First-principles data

| crystal | case | method | remark | result |
|---|---|---|---|---|
| a free-standing (112) film of 8 cation layers cut from tetragonal (P42/nmc) HfO2 | indexed on a 3.6 × 3.6 × 5.2 Å cell, with 1 × (O added as a peroxide) on each face per 36 Å² cell | one-shot HSE06 on r2SCAN+rVV10 orbitals and geometries | this method missed its lab check; the k-mesh can miss a band edge | ionization energy from the bulk VBM averaged over both surfaces 8.31 eV |
| unsupported 6-cation-layer ZrO2 (101) slab cleaved from the tetragonal P42/nmc phase | hkl in the 3.6 × 3.6 × 5.2 Å cell setting, 2 H2O/45 Å² adsorbed on each face | r2SCAN+rVV10 | not checked against measurements; sensitive to the arrangement of H; the k-mesh can miss a band edge | ionization energy averaged over both surfaces 6.88 eV; electron affinity E_vac − EC (avg. of both sides) 2.27 eV; calculated bandgap (counting any surface states) 4.6 eV |
| a free-standing (101) film of 6 cation layers cut from tetragonal (P42/nmc) Hf0.5Zr0.5O2 | indexed on a 3.6 × 3.6 × 5.2 Å cell, Hf and Zr in alternate planes, with 2 H2O taken up on each face, doped with 2 La for Hf and 1 O vacancy per 45 Å² cell, dopants in the second cation layer at the face with the higher vacuum level before doping | r2SCAN+rVV10 | not checked against measurements; sensitive to the arrangement of H; the k-mesh can miss a band edge | IP at the higher-vacuum-level face (pre-doping) 6.84 eV; ionization potential, face with the lower vacuum level before doping 5.94 eV; χ at the face whose vacuum level was higher before doping 3.23 eV; EA, face with the lower undoped vacuum level 2.32 eV; calculated bandgap (counting any surface states) 3.6 eV |
| isolated slab with 8 metal-atom layers built from bulk ferroelectric Pca21 Hf0.5Zr0.5O2 in the (011) orientation | [001] polar axis, layer-by-layer Hf/Zr ordering, biaxial strain ε = -3%, adsorbate-free | r2SCAN+rVV10 | not checked against measurements; it may have no barrier to the lower form; only metastable; the k-mesh can miss a band edge | ionization potential E_vac − E_VBM at the positively polarized surface 5.07 eV; ionization potential of the negatively polarized surface 6.52 eV; depth of the conduction band minimum below the vacuum level of the positive polar face 3.23 eV; electron affinity of the negative polar surface 4.68 eV; calculated bandgap (counting any surface states) 1.8 eV |
| freestanding (100)-oriented film of SnO2 in the α-PbO2 structure (Pbcn, 2 cation layers thick) | indices based on a 4.7 × 5.7 × 5.2 Å unit cell, bare surfaces | HSE06 on r2SCAN+rVV10 geometries | this method missed its lab check; the k-mesh can miss a band edge | ionization energy from the bulk VBM averaged over both surfaces 9.63 eV |